According to DD-RSH-CAM, Ba2SrTeO6 (C2/m) has a bandgap calculated with the DD-RSH-CAM functional of 7.12 eV.